Calculated properties

Compound; Symmetry; Functional; Mean atomic volume [Å³ per atom]
monoclinic Mg2Cd3ZnO6; C2; hybrid DFT (HSE06); 17.0